{"formula": "a free-standing (010) film of 6 cation layers cut from polar orthorhombic (Pca21) HfO2", "case": "polar axis c, 2×1 cell, bare, doped with 2 N for O and 1 O vacancy per 53 Å² cell, dopants in the second cation layer at the face with the higher vacuum level before doping", "xc": "r²SCAN+rVV10", "remark": "not checked against measurements", "mean change on doping in the bond vectors of cation layer 1, counted from the face with the higher vacuum level before doping [angstrom]": 0.29, "mean change on doping in the bond vectors of cation layer 2, counted from the face with the higher vacuum level before doping [angstrom]": 0.56, "mean change on doping in the bond vectors of cation layer 3, counted from the face with the higher vacuum level before doping [angstrom]": 0.43, "mean change on doping in the bond vectors of cation layer 4, counted from the face with the higher vacuum level before doping [angstrom]": 0.20, "mean change on doping in the bond vectors of cation layer 5, counted from the face with the higher vacuum level before doping [angstrom]": 0.07, "mean change on doping in the bond vectors of cation layer 6, counted from the face with the higher vacuum level before doping [angstrom]": 0.03}
{"formula": "hexagonal CdS", "case": "Se_S, chemical potentials referenced to the elemental phases", "xc": "r²SCAN+rVV10 with HSE06 band edges", "remark": "not checked against measurements", "formation energy with the Fermi level at midgap [eV]": 0.15, "q minimizing the formation energy E_f(q) at E_F = E_g/2 above the VBM [e]": 0.00}